BLYP run on HfZrTaWSi2 in Pmn21 (remark: doubtful: it includes the strain energy of another functional's geometry) finished: mixing enthalpy with respect to Pmn21 Hf2TaWSi2 and Pmn21 Zr2TaWSi2 = 0.057 meV per atom